Task: estimate the PET-MAD-S 1.6 (machine-learned potential) result for Al2NAs in #8.
Answer: ΔHf -0.74 eV/atom

Q: What does DFT-LDA give for V2W3N5 in #187 (remark: doubtful: it includes the strain energy of another functional's geometry)?
A: The ΔHf is -0.95 eV/atom.